With DD-r²SCAN, we obtain for Ca(Ga)–V(O) in beta-gallium(III) oxide (space group C2/m, monoclinic) (with the Ga site 4-coordinated by O (⟨d⟩ = 1.84 Å) and the O site 3-coordinated by Ga (⟨d⟩ = 1.91 Å), net spin moment 1 μ_B at q = +2, 0 μ_B at q = +1, q = +1 metastable) (remark: such barriers missed their lab check, and real ones can be far lower) a classical thermal barrier for electron capture from the 1D configuration-coordinate model, starting charge state +2 of 1.23 eV and a Marcus barrier for electron capture in charge state +2 of 1.40 eV.

With r²SCAN-D4//ωB97X-D3(BJ), we obtain for gaseous Mg(OH)(Me-amd) (name: (N,N'-dimethylacetamidinato)(hydroxo)magnesium) (remark: not checked against measurements) a vertical ionization energy of 7.58 eV and an IE_ad of 7.39 eV.

With r²SCAN, we obtain for an O atom (bonded to 2 In and 2 Zn; 3.10 Å from the defect) at an O vacancy (charge 0; the missing O was bonded to 2 In and 2 Zn; nearest metals In at 1.7 Å, Zn at 2.1 Å, Zn at 2.4 Å, In at 2.6 Å and Zn at 3.2 Å) in amorphous In-Zn-O with In:Zn = 1:2 (remark: such values missed their lab check; a learned potential made the glass; it may ionize in a larger cell) a NQCC C_Q for ¹⁷O of 1.93 MHz and an electric field gradient asymmetry parameter of 0.43.

With r²SCAN+rVV10, we obtain for initially bare diamond(100), with symmetric dimers (2×1), after adsorbing 4.0 HCl per nm² (surface area of 1.01 nm² per cell) (remark: from a provisional projection; r2SCAN+rVV10's magnetism here may be an artefact) an average Cl–C ICOHP of added Cl bonded to 1 C of -8.17 eV and an avg. Cl-C bond order from ICOBI, added Cl on 1 C of 0.95.

Calculations on H at an interstitial site in amorphous In-Sn oxide (In:Sn = 5:1 at. ratio) (mean of the values at the individual sites) with DD-PBE0 (remark: a learned potential made the glass; not checked against measurements) yield a lowest single-hop oxygen-to-oxygen proton migration barrier, charge +1 of 0.64 eV.

Calculations on an N atom (in C6H18N3Zr; bonded to 2 C and Zr) of the adsorbed product of the step Zr(NMe2)4 → Zr(NMe2)3* + NMe2* on bare (-111) surface of monoclinic HfO2 (θ = 0.76 nm⁻²) with r²SCAN ΔSCF on r²SCAN+rVV10 geometries (remark: not checked against measurements; the product may have lower forms) yield a ΔE_b(N 1s) vs. gas-phase Zr[N(CH3)2]4 (N bonded to 2 C and Zr) of 0.21 eV, a nitrogen 1s binding-energy shift due to initial-state effects, relative to N bonded to 2 C and Zr in an isolated TDMAZr molecule of 1.19 eV and a ΔE_FS, final-state part of the N 1s CLS referenced to N bound to 2 C and Zr in gaseous Zr(N(CH3)2)4 of -0.98 eV.

Calculations on a reaction intermediate of SnH2Cl2 + AlH3 → SnH3Cl + AlH2Cl (ligand exchange, gas phase) (S = 0, new bonds formed and old bonds not yet broken) with PBE0-D3(BJ)//ωB97X-D3(BJ) (remark: not checked against measurements) yield a relative enthalpy at 298 K (vs. separated reactants) of -66.2 kJ/mol.

Calculations on a bilayer of H-WSTe (S-W-Te from the bottom) in AbA BaB stacking (sites lettered from the bottom, anions in capitals) with LDA (remark: not checked against measurements; rough, as the gap is nearly or fully closed) yield an interlayer gap Δz between the interfacial atomic planes of 3.109 angstrom, an electrostatic potential step Δφ across the slab (vacuum above minus below) of 2513.6 mV, an interlayer shear mode frequency in the rigid-layer approximation of 18.2 cm-1 and an interlayer breathing frequency ω_LB in the rigid-layer model of 28.6 cm-1.

With r²SCAN ΔSCF on r²SCAN+rVV10 geometries, we obtain for a C atom (bonded to H, 2 C and Ru; one of 4 alike) of intact adsorbed tricarbonyl(1,3-cyclohexadiene)ruthenium on bare TiN(100) (coverage 0.86 per nm²) (remark: not checked against measurements) an initial-state part of the C 1s shift (relative to C bonded to H, 2 C and Ru in gaseous Ru(chd)(CO)3, a mean over 4 such atoms, after adding the adsorbate-free surface's work function) of -0.98 eV.

Calculations on the ligand transfer F* + SiHCl(CH3)2 → Cl* + SiHF(CH3)2, which hands Cl to a top Ga atom (originally bonded to 5 F) on a-GaF3 (surface area of 1.39 nm² per cell) with HSE06-D3(BJ)//r²SCAN+rVV10 (remark: not checked against measurements; one site of one small amorphous model) yield a binding energy of the reactant on the surface before reaction (negative if bound) of -0.55 eV, an overall reaction energy, separated reactants to separated products of -0.75 eV, an energy change from the separated reactants to the products as adsorbed, desorption not included of -1.24 eV and a desorption energy of the gaseous reaction product of 0.49 eV.

With HSE06-D3(BJ)//r²SCAN+rVV10 with a CCSD(T) cluster correction, we obtain for the reaction NH3 → NH2* + H* (dissociative adsorption) on bare α-quartz SiO2(0001), closed by siloxane bridges (1.44 nm² cell) (remark: not checked against measurements) a reactant E_ad (negative for exothermic adsorption) of -0.14 eV.

With PBEsol, we obtain for cation-deficient wurtzite Zn0.67Mg0.33O with 4.17% of cation sites vacant to compensate Hf on 4.17% of cation sites (σ = 0, Zn28Mg16Hf2O48 SQS (one configuration), homogeneous P reversal, wurtzite → h-BN-like → inverted wurtzite) (remark: the same calculation in r2SCAN+rVV10 missed its lab check; real films switch at far lower fields) an E_c,int from the path's maximum slope, forward direction of 5.9 MV/cm and an intrinsic coercive field from the maximum slope of the switching path, backward of 6.4 MV/cm.